r2SCAN gives NaCuNb$_{2}$O$_{6}$ [R3] a volume of 11 Å³/atom.